Task: estimate the optB88-vdW on rev-vdW-DF2 geometries result for an ordered monolayer of the thiol C6HF5S (R-SH → RS* + ½ H2, R = pentafluorophenyl) on bare Al(111) (4.15 molecules per nm², 2 per cell) (remark: not checked against measurements; noisy by about 0.05 eV).
Answer: work function of the uncoated surface 4.21 eV

Task: estimate the optB88-vdW on rev-vdW-DF2 geometries result for an ordered monolayer of the sulfonic acid C8H18O3S (R-SO3H → RSO3* + ½ H2, R = octyl) on clean Ir(111) single-crystal surface (4.49 molecules/nm², 2 per cell) (remark: not checked against measurements; noisy by about 0.05 eV).
Answer: work function of the uncoated surface 5.77 eV

Q: What does r2SCAN+rVV10 on rev-vdW-DF2 geometries give for an ordered monolayer of the thiol C7H8S (R-SH → RS* + ½ H2, R = benzyl) on clean Cu(100) single-crystal surface (5.26 molecules/nm², 2 per cell) (remark: not checked against measurements)?
A: The work function of the uncoated surface is 4.66 eV.